Computed values

crystal, symmetry, theory, N K-edge XLD [Mb], BSE depth of the lowest-energy N K-edge XAS peak below the CBM [eV]
Ga(NH3)2F3, C2/m, BSE on r2SCAN, 7.84, 0.6